DFT results

We ran HSE06 ΔSCF on r2SCAN+rVV10 geometries on a surface O atom (bonded to Si, and to Si of the adsorbate; level with the adsorbate-free surface's top heavy atom) beside the adsorbed product of the step O-SiH(NMe2)2* + H → O-SiH(NMe2)(NMeCH2)* + H2 (earlier: SiH(NMe2)3 binds at O-H and loses NMe2 as HNMe2) on α-cristobalite SiO2 (101) with silanol number αOH = 4.9 nm⁻² (single silanols) (adsorption density 0.61 nm⁻²) (remark: its lab check passed, but had no case like this; the product may have lower forms) and found that its BE(O 1s) relative to E_vac of the surface prior to adsorption (single-line experimental calibration) is 537.56 eV and its O 1s CLS relative to the substrate component is -0.39 eV.

We ran HSE06 ΔSCF on r2SCAN+rVV10 geometries on an O atom (in C9H17HfN2O3; bonded to 2 O) of the adsorbed product of the step O-Hf(C5H5)(NMe2)2* + O3 → O-Hf(NMe2)2(C5H5O3)* (earlier: HfCp(NMe2)3 binds at O-H and loses NMe2 as HNMe2) on hydroxylated monoclinic HfO2(-111), with 2.3 terminal OH and 2.3 bridging OH per nm² (coverage 0.76 per nm²) (remark: its lab check passed, but had no case like this; the product may have lower forms; less sure, as electrons probably drifted into a level that the hole pulls down) and found that its BE(O 1s) relative to E_vac of the surface prior to adsorption (single-line experimental calibration) is 539.74 eV and its O 1s CLS relative to the substrate component is 4.55 eV.

When an O atom (bonded to C, and to Al of the surface) of intact adsorbed HCOOH on OH-terminated amorphous Al2O3 (7.2 OH nm⁻²) (adsorption density 0.90 nm⁻²) is calculated with PBEsol ΔSCF on r2SCAN+rVV10 geometries (remark: one small patch, and a learned potential made the glass; the surface is metastable, as it has a lower form; at best metastable, as a reacted form is lower), the BE(O 1s) relative to E_vac of the surface prior to adsorption (single-line experimental calibration) is 538.85 eV and the O 1s CLS relative to the substrate component is 2.81 eV.